Computed values

[HSE06 on r²SCAN geometries] a-In–Ga–Zn–O with cation ratio In:Ga:Zn = 2:3:1, In atom (bonded to 5 O at 2.05 to 2.25 Å), quenched structure 5, no defects (remark: such values missed their lab check, which had only other elements; a learned potential made the glass; the sign means little, as η is near 1): ¹¹⁵In NMR quadrupolar coupling parameter C_Q = 195 MHz
[DFT (PBEsol)] Mg_2 cluster on the clean InP(110) surface, most stable configuration found, no reaction with the surface (remark: the same calculation in r2SCAN+rVV10 missed its lab check; the intact adatom is only metastable; the flat form isn't level): average adatom–adatom binding energy per atom of the cluster, isolated-adatom reference (positive = attractive) = -0.23 eV, E_detach (one atom to an isolated adatom) = -0.45 eV
[ωB97M-V//ωB97X-D3(BJ)] In(C₂H₅)Cl₂ + Zn(C₂H₅)₂ → In(C₂H₅)₂Cl + Zn(C₂H₅)Cl (gas-phase ligand exchange) (remark: not checked against measurements): reaction enthalpy ΔHr (298 K) = -35.7 kJ mol⁻¹, molar Gibbs energy change on reaction at 100 °C and a pressure of 1 bar = -34.9 kJ mol⁻¹, molar Gibbs energy change on reaction at 200 °C and a pressure of 1 bar = -34.8 kJ mol⁻¹, molar Gibbs energy change on reaction at 300 °C and a pressure of 1 bar = -34.7 kJ mol⁻¹, molar Gibbs energy change on reaction at 400 °C and a pressure of 1 bar = -34.7 kJ mol⁻¹
[rev-vdW-DF2] Al(CH₃)₂Cl* decomposition to Al(CH₃)₂* + Cl* over Al/Sc-terminated Al₃Sc(111) with 10.3 atoms/nm² of predeposited scandium, surface cell area 1.16 nm² (remark: this method missed its lab check on clean surfaces' barriers; no saddle was found on the path): highest energy on the proposed pathway, relative to the vapor-phase reactant = -2.84 eV
[DFT (PBEsol)] a-InGaZnO₄ (6.9 OH/nm²), band of the Ga-O stretch of O bonded to Ga and Zn (mixed with the motion of the slab's own bonds; Zn-O stretch of O bonded to Ga and Zn; one mode per cell) at the reacting site after the step O-H* + O-ZnEt* → (O)2Zn* + C2H6 (earlier: ZnEt2 binds at O-H and loses Et as C2H6), cell area 1.2 nm² (remark: such values missed their lab check in r2SCAN+rVV10; one small patch, and a learned potential made the glass; the product may have lower forms): harmonic frequency ω = 605 cm⁻¹
[PBE0-D4//rev-vdW-DF2] solid AlCe(OtBu)7, molecular crystal, space group R3, 1 formula unit per primitive cell (remark: the same calculation in rev-vdW-DF2 missed its lab check on differences between like compounds; melting and decomposition are ignored; this method overstates metal-organics' vapor pressures, on average over tenfold): log10(p_vap/Pa) at 25 °C = -2.9, log10(p_vap/Pa) at 175 °C = 4.1, log10(p_vap/Pa) at 225 °C = 5.5, log10(p_vap/Pa) at 275 °C = 6.7, sublimation point at 1 Torr = 392 K
[r²SCAN+rVV10] free-standing (011) slab of polar orthorhombic (Pca21) HfO₂ with 8 cation layers, polar axis along c, each face with 1 × (2 N substituted for 3 O) per 37 Å² surface cell (remark: not checked against measurements): avg. O bond length (O CN = 2, positive polar face) = 2.02 angstrom, average Bader charge of 2-fold coordinated O on the positive polar surface = -1.32 e
[HSE06 on r²SCAN geometries] a-In–Ga–Zn–O with cation ratio In:Ga:Zn = 2:1:3, Zn atom (bonded to 4 O at 1.91 to 2.03 Å), quenched structure 4, no defects (remark: such values missed their lab check; a learned potential made the glass): ⁶⁷Zn C_Q = 20.1 MHz